DFT results

compound & symmetry & method & net spin moment [μB/atom] \\
\hline
InGa5N6 & P31m & HSE06 & 0.00 \\